Relaxed structures from a DFT study of interstitial H near the interface of Si3N4 on Si(111)

They can include metastable forms and reference structures, such as a clean host or a free molecule. Learned potentials proposed many of the starting structures, and made any amorphous part.

A periodic cell (H26N83Si172, net moment 1 μB), relaxed in r2SCAN:
281
Lattice="11.5491 0 0 0 13.3358 0 -0.9832 0.6514 26.3475" pbc="T T T"
Si 7.442 6.521 0.448
Si 11.108 6.705 0.411
Si 1.593 3.413 0.494
Si 3.67 6.953 0.553
Si 1.799 10.182 0.648
Si 11.23 0.322 0.732
Si 5.278 3.614 0.702
Si 5.696 10.236 0.718
Si 3.486 0.214 0.778
Si 9.332 10.258 0.914
Si 9.336 3.39 0.999
Si 7.497 0.2 1.149
Si 11.321 9.002 1.242
Si 1.653 5.885 1.295
Si 7.486 8.875 1.384
Si 3.709 9.118 1.448
Si 5.468 5.77 1.529
Si 1.578 12.4 1.494
Si 3.48 2.422 1.582
Si 7.256 2.487 1.61
Si 9.334 5.665 1.59
Si 5.471 12.434 1.551
Si 11.322 2.428 1.724
Si 9.436 12.434 1.806
H 1.358 7.335 1.913
Si 11.339 9.003 3.711
Si 1.709 5.651 3.768
Si 3.641 9.042 3.812
Si 7.461 8.979 3.789
Si 3.57 2.382 3.926
Si 7.394 2.418 3.948
Si 5.527 5.745 3.896
Si 9.374 5.715 3.932
Si 1.638 12.39 3.866
Si 5.494 12.405 3.891
Si 11.31 2.375 4.033
Si 9.435 12.384 4.085
Si 1.702 7.89 4.559
Si 9.41 7.951 4.623
Si 7.429 11.243 4.602
Si 3.578 11.262 4.611
Si 5.496 1.28 4.716
Si 3.606 4.594 4.684
Si 7.437 4.626 4.716
Si 11.322 4.613 4.683
Si 5.535 7.954 4.677
Si 11.342 11.2 4.687
Si 1.677 1.251 4.75
Si 9.336 1.298 4.755
Si 1.705 7.915 6.947
Si -0.25 4.603 7.042
Si 9.39 7.938 6.987
Si 5.527 7.952 7.031
Si -0.223 11.266 7.027
Si 3.6 11.272 6.956
Si 7.422 11.273 6.978
Si 1.687 1.268 7.096
Si 5.522 1.286 7.066
Si 9.345 1.281 7.103
Si 3.613 4.592 7.058
Si 7.456 4.616 7.062
Si 1.699 10.145 7.731
Si 9.361 10.171 7.715
Si -0.225 6.826 7.767
Si 3.615 6.809 7.812
Si 7.447 6.84 7.798
Si 5.506 10.182 7.803
Si -0.256 13.509 7.846
Si 3.619 13.466 7.804
Si 1.665 3.505 7.861
Si 5.552 3.505 7.883
Si 9.364 3.494 7.88
Si 7.413 13.483 7.872
Si 9.359 10.173 10.038
Si -0.225 6.813 10.113
Si 7.425 6.826 10.146
Si 1.698 10.178 10.051
Si 3.639 13.458 10.137
Si 1.654 3.513 10.235
Si 3.636 6.782 10.179
Si 5.504 10.184 10.167
Si -0.249 13.545 10.217
Si 5.583 3.503 10.264
Si 9.351 3.472 10.254
Si 7.407 13.478 10.267
Si -0.245 9.073 10.719
Si 3.619 2.353 10.836
Si 3.566 9.021 10.844
Si 7.452 9.061 10.844
Si 9.363 5.734 10.878
Si 1.7 12.392 10.883
Si 9.378 12.36 10.887
Si 1.69 5.751 11.015
Si -0.272 2.437 11.124
Si 5.558 5.72 11.116
Si 5.48 12.356 11.121
Si 7.454 2.34 11.18
Si -0.271 9.078 13.005
Si 3.607 2.347 13.13
Si 9.36 5.804 13.196
Si 3.483 9.044 13.155
Si 7.403 9.079 13.161
Si 9.386 12.341 13.208
Si 1.676 12.45 13.216
Si 1.78 5.804 13.404
Si -0.294 2.57 13.556
Si 5.598 5.732 13.56
Si 5.407 12.315 13.562
Si 7.473 2.303 13.652
Si 9.369 8.046 13.878
Si -0.195 11.251 13.888
Si 1.665 1.362 14.03
Si 5.439 8.088 14.007
Si 7.456 11.243 14.029
Si 3.645 4.476 14.087
Si 1.534 8.06 14.079
Si -0.248 5.034 14.207
Si 3.392 11.122 14.177
Si 9.539 1.065 14.294
Si 5.316 1.21 14.34
Si 7.638 4.657 14.344
H 7.645 11.036 15.498
N 9.682 8.224 15.596
N 5.39 8.694 15.63
N 0.152 11.221 15.629
N 1.946 1.45 15.741
N 3.526 3.874 15.69
H 7.092 2.145 15.791
N -0.541 5.872 15.823
N 1.041 8.43 15.803
N 3.003 10.454 15.818
N 9.852 13.584 15.854
N 8.091 4.815 16.041
H 9.367 9.114 15.972
N 4.771 1.229 16.071
H 6.141 8.35 16.225
Si 3.334 2.239 16.314
Si -0.421 7.616 16.316
Si 1.332 10.107 16.326
H 1.531 0.769 16.383
Si 9.72 5.009 16.639
Si 4.303 9.57 16.629
H -0.303 3.17 16.657
Si -0.581 12.398 16.658
N 7.15 2.251 16.804
N 10.272 3.384 16.838
Si 8.766 13.357 17.19
Si 7.099 3.943 17.26
Si 4.02 4.394 17.276
N 7.044 13.011 17.262
Si 5.941 1.151 17.373
N 5.625 4.621 17.507
H 3.225 7.629 17.509
H 8.189 7.852 17.537
H 3.518 12.431 17.575
H 1.986 5.427 17.668
N 5.22 10.571 17.676
N 9.672 11.904 17.658
N 0.65 13.057 17.733
N 3.658 8.505 17.794
N 3.249 2.873 17.893
N 2.927 5.529 18.033
N 10.843 8.155 18.049
N 0.998 10.402 18.026
Si 6.613 11.504 18.033
H 0.31 0.559 18.2
N 9.587 5.802 18.165
Si 9.641 2.713 18.273
N 9.385 1.04 18.425
Si 9.28 7.427 18.404
N 7.851 10.359 18.527
N 3.222 12.163 18.509
N 8.168 3.608 18.638
Si 1.557 11.94 18.712
H 10.123 5.381 18.916
N 5.131 1.433 19.015
Si 0.09 9.339 19.04
H 0.161 3.506 19.141
Si 9.246 11.213 19.132
Si 4.455 11.155 19.175
Si 4.438 8.374 19.301
N -0.597 2.895 19.417
N 6.131 8.114 19.367
H 7.336 1.072 19.542
Si 3.756 2.55 19.452
N 5.888 12.067 19.48
Si 3.072 5.572 19.743
Si 7.346 9.254 19.678
Si 8.696 0.667 19.936
H 1.641 1.693 19.921
N 8.48 7.776 19.996
N 10.347 10.16 20.003
N 3.71 7.117 20.148
Si 7.785 4.177 20.169
Si 5.584 13.584 20.168
N 4.056 4.154 20.271
N 6.6 5.414 20.285
N 4.13 9.812 20.264
N 8.597 12.328 20.305
N 1.185 9 20.356
N 1.508 11.97 20.445
N 2.435 1.97 20.494
N 1.517 6.107 20.527
Si 6.83 7.012 20.467
Si 2.202 7.684 20.828
H 9.084 7.879 20.819
N 9.279 4.517 20.93
Si 10.377 3.158 20.989
N 9.176 1.814 21.151
N 6.769 3.236 21.229
Si 5.5 4.41 21.218
N 7.201 9.938 21.214
N 4.371 12.962 21.267
Si 1.364 10.489 21.371
N 6.575 0.651 21.566
Si 2.77 12.512 21.623
Si 7.74 11.555 21.708
N 0.329 3.912 21.78
Si 10.213 10.113 21.78
Si 0.654 5.573 21.894
Si 7.613 1.96 21.967
Si 3.771 9.645 22.035
N 6.529 7.358 22.139
Si 2.069 1.956 22.208
N 2.745 10.933 22.338
N 2.731 8.253 22.374
Si 9.419 5.037 22.518
N 10.698 6.212 22.505
Si 6.605 8.978 22.547
N 0.15 10.444 22.515
N 9.121 11.18 22.597
Si 5.491 13.141 22.572
N 9.607 8.709 22.75
N 2.421 13.673 22.776
N 5.173 4.993 22.861
N 6.531 11.893 23.007
H 2.592 5.477 23.102
N 5.08 9.55 23.07
N 0.597 1.924 23.194
N 3.33 2.695 23.242
N 8.035 5.49 23.308
N 1.674 5.883 23.281
N 9.95 3.627 23.415
Si 6.446 6.115 23.38
Si 0.097 3.53 23.489
Si 10.479 7.482 23.632
N 7.814 1.907 23.664
Si 1.973 7.544 23.771
Si 8.907 9.935 23.789
Si 3.298 1.079 24.03
Si 4.386 3.858 23.996
N 4.964 13.916 24.012
N 0.423 8.211 24.128
N 7.292 9.538 24.082
Si 5.946 10.659 24.073
Si 0.199 9.953 24.173
Si 6.358 1.537 24.559
Si 9.12 2.674 24.586
Si 0.584 1.715 24.901
N 5.604 2.997 24.865
H 3.927 7.955 24.921
N 10.179 10.184 24.899
Si 8.339 5.695 24.988
H 2.049 11.186 24.958
N 6.723 6.454 25.146
N 9.66 6.871 25.095
N 0.628 3.499 25.167
H 6.287 3.674 25.204
N 2.984 7.655 25.153
H 4.956 12.269 25.213
H 3.333 5.552 25.318
N 1.148 10.836 25.259
H 10.141 11.116 25.296
N 2.163 1.007 25.387
N 10.349 1.472 25.351
N 3.861 4.69 25.388
N 5.059 11.266 25.375
N 8.529 4.037 25.597
H 7.662 13.33 25.602
H 8.138 11.307 25.827
N 7.072 0.775 25.862

A periodic cell (H26N83Si172, net moment 1 μB), relaxed in r2SCAN:
281
Lattice="11.5491 0 0 0 13.3358 0 -0.9832 0.6514 26.3475" pbc="T T T"
Si 1.67 3.409 0.418
Si 7.422 6.534 0.449
Si 11.138 6.691 0.466
Si 3.613 6.952 0.556
Si 5.266 3.624 0.705
Si 1.783 10.204 0.658
Si 5.687 10.223 0.715
Si 3.499 0.196 0.772
Si 11.248 0.375 0.75
Si 9.329 10.273 0.931
Si 9.3 3.407 1
Si 7.49 0.196 1.149
Si 1.652 5.703 1.168
Si 11.316 9.013 1.264
Si 7.479 8.88 1.386
Si 5.439 5.787 1.524
Si 3.685 9.121 1.456
Si 1.576 12.423 1.503
Si 3.49 2.389 1.575
Si 7.236 2.481 1.61
Si 9.305 5.686 1.588
Si 5.469 12.416 1.551
Si 11.334 2.591 1.779
Si 9.445 12.465 1.816
H 0.157 4.091 2.182
Si 1.667 5.688 3.661
Si 11.324 9.014 3.72
Si 7.448 8.977 3.791
Si 3.635 9.054 3.815
Si 3.538 2.394 3.921
Si 5.511 5.748 3.887
Si 9.359 5.705 3.929
Si 1.63 12.393 3.873
Si 5.481 12.412 3.892
Si 7.373 2.42 3.95
Si 11.267 2.336 4.089
Si 9.415 12.381 4.094
Si 1.691 7.904 4.538
Si 3.562 4.627 4.634
Si 9.398 7.943 4.62
Si 7.413 11.24 4.604
Si 3.57 11.269 4.615
Si 5.469 1.29 4.715
Si 7.417 4.628 4.714
Si 11.316 4.608 4.663
Si 5.522 7.953 4.676
Si 11.328 11.207 4.69
Si 1.661 1.246 4.763
Si 9.293 1.279 4.784
Si 1.689 7.91 6.933
Si 3.582 4.602 7.022
Si 11.285 4.613 7.027
Si 9.376 7.941 6.985
Si 5.512 7.955 7.029
Si -0.237 11.269 7.029
Si 3.588 11.275 6.96
Si 7.407 11.276 6.98
Si 1.674 1.27 7.105
Si 5.504 1.289 7.065
Si 9.321 1.279 7.124
Si 7.438 4.617 7.058
Si 1.686 10.142 7.722
Si 9.347 10.173 7.715
Si -0.24 6.829 7.766
Si 3.599 6.81 7.803
Si 7.433 6.842 7.795
Si 5.493 10.183 7.804
Si 3.605 13.467 7.81
Si 1.647 3.514 7.854
Si 5.524 3.513 7.864
Si 9.351 3.5 7.874
Si -0.27 13.51 7.85
Si 7.39 13.484 7.883
Si 1.688 10.176 10.045
Si 9.348 10.175 10.038
Si -0.234 6.817 10.112
Si 7.414 6.827 10.143
Si 3.629 13.459 10.142
Si 1.643 3.517 10.229
Si 9.341 3.476 10.249
Si 3.624 6.783 10.172
Si 5.493 10.185 10.168
Si -0.261 13.546 10.22
Si 5.565 3.508 10.251
Si 7.391 13.479 10.274
Si -0.255 9.075 10.719
Si 3.607 2.357 10.835
Si 3.556 9.021 10.841
Si 7.443 9.062 10.843
Si 9.353 5.737 10.876
Si 1.689 12.391 10.881
Si 9.366 12.362 10.889
Si 1.681 5.753 11.013
Si -0.283 2.439 11.121
Si 5.546 5.722 11.11
Si 5.468 12.355 11.127
Si 7.44 2.346 11.172
Si -0.276 9.08 13.006
Si 3.603 2.349 13.129
Si 9.354 5.807 13.194
Si 3.477 9.045 13.153
Si 7.398 9.08 13.161
Si 9.38 12.341 13.211
Si 1.671 12.45 13.216
Si 1.775 5.805 13.401
Si 7.467 2.307 13.648
Si -0.298 2.571 13.553
Si 5.592 5.733 13.556
Si 5.402 12.314 13.565
Si 9.365 8.048 13.879
Si -0.199 11.251 13.89
Si 1.662 1.363 14.029
Si 5.434 8.088 14.004
Si 7.451 11.243 14.032
Si 3.64 4.478 14.087
Si 1.53 8.061 14.078
Si -0.253 5.035 14.203
Si 3.388 11.122 14.177
Si 9.536 1.066 14.293
Si 5.312 1.211 14.339
Si 7.632 4.66 14.342
H 7.639 11.033 15.501
N 9.68 8.226 15.598
N 5.387 8.692 15.628
N 0.151 11.221 15.63
N 1.946 1.452 15.74
N 3.524 3.876 15.691
H 7.092 2.154 15.79
N -0.544 5.874 15.82
N 1.04 8.431 15.802
N 3.002 10.455 15.819
N 9.854 13.585 15.854
N 8.085 4.821 16.04
H 9.366 9.117 15.973
N 4.771 1.23 16.071
H 6.139 8.346 16.221
Si 3.334 2.24 16.314
Si -0.422 7.617 16.316
Si 1.332 10.107 16.326
H 1.533 0.769 16.381
H -0.312 3.17 16.647
Si 9.716 5.013 16.633
Si 4.305 9.572 16.628
Si -0.578 12.399 16.659
N 7.15 2.257 16.803
N 10.263 3.385 16.829
Si 8.769 13.358 17.19
Si 7.096 3.948 17.262
Si 4.019 4.396 17.276
N 7.047 13.013 17.259
Si 5.944 1.153 17.371
N 5.623 4.626 17.509
H 3.227 7.632 17.511
H 8.189 7.853 17.54
H 3.522 12.434 17.574
H 1.984 5.429 17.671
N 5.225 10.573 17.672
N 9.676 11.907 17.662
N 0.654 13.057 17.733
N 3.661 8.508 17.795
N 3.251 2.873 17.893
N 2.926 5.529 18.035
N 1 10.402 18.027
Si 6.619 11.505 18.03
N 10.845 8.156 18.05
H 0.316 0.561 18.2
N 9.587 5.803 18.162
Si 9.636 2.717 18.266
N 9.386 1.043 18.424
Si 9.282 7.429 18.404
N 7.857 10.361 18.529
N 3.227 12.163 18.508
N 8.166 3.613 18.639
Si 1.561 11.94 18.712
H 10.136 5.385 18.906
N 5.137 1.435 19.015
Si 0.093 9.339 19.042
H 0.16 3.515 19.124
Si 9.252 11.215 19.136
Si 4.461 11.158 19.172
Si 4.443 8.376 19.3
N -0.597 2.905 19.404
N 6.136 8.116 19.369
H 7.339 1.071 19.541
Si 3.762 2.551 19.451
N 5.895 12.07 19.477
Si 3.076 5.574 19.745
Si 7.351 9.256 19.68
Si 8.701 0.669 19.937
H 1.645 1.7 19.915
N 8.484 7.777 19.998
N 10.352 10.16 20.008
N 3.715 7.118 20.148
Si 7.789 4.182 20.172
Si 5.595 13.586 20.168
N 4.061 4.155 20.273
N 6.603 5.417 20.286
N 4.136 9.815 20.262
N 8.604 12.331 20.31
N 1.189 9.001 20.358
N 1.515 11.969 20.446
N 2.442 1.964 20.491
N 1.523 6.109 20.53
Si 6.833 7.015 20.47
Si 2.208 7.686 20.828
H 9.089 7.879 20.821
N 9.283 4.525 20.936
Si 10.38 3.167 20.975
N 9.182 1.822 21.147
N 6.776 3.24 21.234
Si 5.505 4.412 21.221
N 7.209 9.94 21.217
N 4.383 12.962 21.266
Si 1.37 10.49 21.374
N 6.584 0.656 21.568
Si 2.781 12.508 21.619
Si 7.75 11.554 21.713
N 0.333 3.915 21.77
Si 10.22 10.109 21.786
Si 0.664 5.578 21.901
Si 7.621 1.965 21.97
Si 3.779 9.647 22.033
N 6.533 7.36 22.142
Si 2.078 1.942 22.202
N 2.752 10.934 22.338
N 2.74 8.257 22.372
Si 9.429 5.044 22.526
N -0.839 6.214 22.518
Si 6.612 8.979 22.549
N 0.157 10.444 22.521
N 9.129 11.177 22.603
Si 5.501 13.142 22.571
N 9.615 8.705 22.759
N 2.436 13.667 22.775
N 5.183 4.994 22.866
N 6.541 11.895 23.01
H 2.61 5.492 23.096
N 5.087 9.553 23.068
N 0.589 1.897 23.169
N 3.332 2.692 23.242
N 8.054 5.511 23.321
N 1.69 5.891 23.28
N 9.959 3.635 23.423
Si 6.455 6.119 23.387
Si 0.102 3.509 23.46
Si 10.489 7.484 23.65
N 7.825 1.912 23.669
Si 1.983 7.551 23.771
Si 8.913 9.931 23.795
Si 3.311 1.075 24.027
Si 4.389 3.858 23.996
N 4.975 13.915 24.011
N 0.434 8.216 24.133
N 7.296 9.54 24.086
Si 5.951 10.66 24.074
Si 0.204 9.955 24.18
Si 6.367 1.538 24.56
Si 9.124 2.69 24.593
Si 0.603 1.704 24.883
N 5.605 2.995 24.865
N 10.183 10.179 24.907
Si 8.351 5.715 25.005
H 3.918 7.999 24.953
H 2.046 11.196 24.976
N 0.685 3.486 25.114
N 9.682 6.884 25.126
H 6.282 3.675 25.21
N 6.727 6.464 25.15
N 2.978 7.674 25.162
H 4.954 12.266 25.217
H 3.366 5.577 25.309
N 1.143 10.846 25.27
H 10.144 11.109 25.308
N 2.172 0.991 25.38
N 10.369 1.503 25.373
N 3.864 4.697 25.386
N 5.059 11.262 25.376
N 8.527 4.045 25.601
H 7.675 13.336 25.607
H 8.152 11.309 25.84
N 7.076 0.775 25.865

A periodic cell (H26N83Si172, charge +1), relaxed in r2SCAN:
281
Lattice="11.5491 0 0 0 13.3358 0 -0.9832 0.6514 26.3475" pbc="T T T"
Si 7.428 6.511 0.432
Si 11.15 6.683 0.371
Si 11.259 9.11 0.444
Si 1.613 3.407 0.49
Si 3.623 6.925 0.561
Si 1.836 10.229 0.565
Si 11.234 0.333 0.73
Si 5.281 3.607 0.697
Si 5.674 10.223 0.719
Si 3.501 0.208 0.778
Si 9.253 10.296 0.846
Si 9.353 3.413 1
Si 7.506 0.204 1.15
Si 1.643 5.717 1.177
Si 7.466 8.86 1.384
Si 3.67 9.097 1.45
Si 5.45 5.768 1.523
Si 1.578 12.411 1.488
Si 3.486 2.407 1.577
Si 7.268 2.5 1.615
Si 9.335 5.715 1.573
Si 5.475 12.427 1.552
Si 11.329 2.434 1.721
Si 9.458 12.438 1.804
H 11.309 9.043 2.496
Si 1.662 5.709 3.669
Si 7.442 9.007 3.794
Si 3.626 9.078 3.816
Si 3.557 2.41 3.921
Si 9.359 5.731 3.921
Si 5.513 5.766 3.885
Si 1.638 12.41 3.867
Si 5.485 12.432 3.892
Si 7.383 2.441 3.951
Si 11.305 2.397 4.028
Si 11.309 9.054 4.027
Si 9.415 12.409 4.088
Si 3.565 4.642 4.634
Si 1.722 7.901 4.593
Si 3.575 11.29 4.621
Si 7.414 11.267 4.613
Si 1.67 1.274 4.749
Si 5.482 1.308 4.719
Si 7.419 4.649 4.713
Si 11.315 4.644 4.659
Si 9.343 7.943 4.688
Si 5.516 7.972 4.672
Si 9.326 1.325 4.752
Si 11.331 11.296 4.768
Si -0.257 4.62 7.026
Si 3.587 4.617 7.024
Si 1.702 7.915 6.978
Si 9.36 7.946 7.04
Si 5.512 7.971 7.031
Si 3.592 11.289 6.966
Si 7.41 11.291 6.988
Si 1.678 1.284 7.097
Si 5.511 1.301 7.067
Si 9.335 1.296 7.103
Si 7.442 4.633 7.059
Si -0.234 11.306 7.092
Si 1.694 10.159 7.739
Si 9.345 10.19 7.735
Si -0.239 6.833 7.778
Si 3.613 6.816 7.825
Si 7.417 6.848 7.82
Si 5.496 10.197 7.809
Si 3.609 13.482 7.809
Si -0.265 0.21 7.876
Si 1.654 3.524 7.853
Si 5.529 3.525 7.864
Si 9.355 3.512 7.87
Si 7.403 13.502 7.876
Si -0.233 6.82 10.122
Si 1.692 10.185 10.059
Si 9.348 10.185 10.054
Si 3.631 13.468 10.141
Si 1.646 3.525 10.231
Si 9.344 3.484 10.248
Si 3.631 6.789 10.19
Si 7.408 6.834 10.164
Si 5.496 10.195 10.173
Si -0.257 13.566 10.239
Si 5.568 3.517 10.252
Si 7.398 13.49 10.269
Si -0.253 9.081 10.722
Si 3.61 2.365 10.834
Si 3.561 9.029 10.848
Si 9.352 5.743 10.879
Si 7.441 9.07 10.853
Si 1.692 12.402 10.886
Si 9.369 12.374 10.894
Si 1.684 5.758 11.018
Si -0.281 2.455 11.131
Si 5.546 5.723 11.128
Si 5.473 12.366 11.123
Si 7.443 2.354 11.17
Si -0.276 9.08 13.008
Si 3.603 2.351 13.129
Si 9.355 5.806 13.196
Si 3.48 9.047 13.159
Si 7.397 9.083 13.17
Si 9.38 12.345 13.214
Si 1.672 12.453 13.22
Si 1.778 5.805 13.405
Si 7.467 2.309 13.646
Si -0.298 2.577 13.561
Si 5.593 5.732 13.568
Si 5.403 12.319 13.563
Si 9.364 8.048 13.879
Si -0.199 11.253 13.888
Si 1.661 1.366 14.029
Si 5.435 8.087 14.009
Si 7.451 11.247 14.034
Si 3.641 4.477 14.091
Si 1.532 8.061 14.077
Si -0.251 5.035 14.203
Si 3.39 11.125 14.179
Si 9.535 1.069 14.294
Si 5.312 1.213 14.337
Si 7.634 4.657 14.341
H 7.637 11.041 15.505
N 9.681 8.223 15.598
N 5.386 8.69 15.634
N 0.15 11.22 15.629
N 1.944 1.45 15.739
N 3.526 3.87 15.693
H 7.096 2.132 15.787
N -0.541 5.87 15.82
N 1.041 8.429 15.802
N 3.002 10.456 15.822
N 9.85 13.584 15.854
N 8.091 4.808 16.038
H 9.374 9.118 15.971
N 4.772 1.226 16.072
H 6.138 8.344 16.227
Si 3.333 2.234 16.315
Si -0.42 7.612 16.311
Si 1.331 10.106 16.322
H 1.533 0.763 16.376
H -0.301 3.164 16.645
Si 9.721 5.003 16.632
Si 4.302 9.568 16.63
Si -0.581 12.399 16.655
N 7.159 2.237 16.8
N 10.275 3.378 16.831
Si 8.765 13.355 17.189
Si 7.105 3.931 17.255
Si 4.027 4.386 17.276
N 7.044 13.004 17.267
Si 5.943 1.144 17.37
N 5.632 4.606 17.511
H 3.227 7.627 17.512
H 8.184 7.848 17.534
H 3.528 12.428 17.576
H 1.998 5.432 17.665
N 5.223 10.565 17.68
N 9.674 11.902 17.66
N 0.653 13.056 17.729
N 3.656 8.504 17.798
N 3.252 2.865 17.895
N 2.939 5.526 18.033
N 10.844 8.15 18.047
N 0.999 10.4 18.026
Si 6.616 11.496 18.034
H 0.323 0.564 18.193
N 9.585 5.796 18.16
Si 9.647 2.705 18.264
N 9.39 1.032 18.426
Si 9.28 7.421 18.393
N 7.856 10.355 18.534
N 3.229 12.161 18.51
N 8.174 3.597 18.632
Si 1.562 11.941 18.703
H 10.134 5.38 18.905
N 5.139 1.423 19.02
Si 0.094 9.331 19.032
H 0.168 3.501 19.123
Si 9.251 11.21 19.13
Si 4.46 11.151 19.174
Si 4.442 8.371 19.3
N -0.584 2.884 19.404
N 6.136 8.116 19.373
H 7.345 1.053 19.55
Si 3.763 2.539 19.451
N 5.897 12.055 19.488
Si 3.085 5.566 19.74
Si 7.356 9.25 19.684
Si 8.711 0.658 19.939
H 1.636 1.722 19.92
N 8.483 7.767 19.993
N 10.348 10.15 20.005
Si 7.791 4.165 20.161
N 3.719 7.113 20.153
Si 5.598 13.574 20.172
N 4.062 4.146 20.27
N 6.608 5.404 20.284
N 4.132 9.808 20.268
N 8.619 12.319 20.324
N 1.188 8.994 20.354
N 1.515 11.972 20.439
N 2.442 1.953 20.496
N 1.528 6.1 20.521
Si 6.834 7.003 20.46
Si 2.209 7.677 20.823
H 9.097 7.853 20.808
N 9.287 4.502 20.922
Si 10.389 3.148 20.973
N 9.191 1.806 21.153
N 6.774 3.222 21.223
Si 5.506 4.398 21.213
N 7.225 9.934 21.229
Si 1.373 10.491 21.346
N 4.384 12.957 21.276
N 6.596 0.63 21.574
Si 2.779 12.512 21.62
Si 7.748 11.561 21.721
N 0.334 3.902 21.775
Si 10.211 10.105 21.768
Si 0.661 5.562 21.878
Si 7.625 1.954 21.965
Si 3.771 9.641 22.032
N 6.531 7.352 22.134
Si 2.078 1.945 22.207
N 2.74 10.927 22.335
N 2.73 8.248 22.376
Si 9.426 5.026 22.505
N 10.702 6.213 22.469
Si 6.598 8.969 22.542
N 0.148 10.448 22.494
N 9.134 11.171 22.628
Si 5.503 13.134 22.581
N 9.622 8.703 22.764
N 2.429 13.663 22.783
N 5.179 4.985 22.856
N 6.541 11.883 23.025
H 2.576 5.452 23.127
N 5.08 9.546 23.071
N 0.605 1.918 23.193
N 3.338 2.688 23.243
N 8.04 5.482 23.292
N 1.662 5.877 23.282
N 9.961 3.637 23.425
Si 6.449 6.105 23.369
Si 0.106 3.526 23.486
Si 10.492 7.456 23.614
N 7.824 1.908 23.663
Si 1.983 7.53 23.769
Si 8.886 9.903 23.769
Si 3.31 1.076 24.032
Si 4.393 3.854 23.992
N 4.977 13.912 24.019
N 0.424 8.214 24.134
N 7.288 9.514 24.097
Si 0.281 9.949 24.116
Si 5.942 10.65 24.081
Si 6.368 1.542 24.559
Si 9.129 2.673 24.586
H 2.065 11.292 24.829
Si 0.599 1.715 24.901
N 5.609 2.999 24.866
N 10.205 10.246 24.931
Si 8.344 5.676 24.97
H 3.909 7.972 24.954
H 10.178 11.269 24.999
N 6.734 6.448 25.134
N 9.69 6.827 25.067
N 0.646 3.493 25.163
H 6.289 3.676 25.208
N 2.966 7.656 25.165
N 1.208 10.878 25.176
H 4.952 12.259 25.219
N 10.359 1.47 25.349
H 3.344 5.556 25.315
N 2.174 0.997 25.388
N 3.868 4.692 25.384
N 5.043 11.253 25.377
N 8.53 4.032 25.597
H 7.675 13.348 25.602
H 8.005 11.384 25.774
N 7.088 0.793 25.866
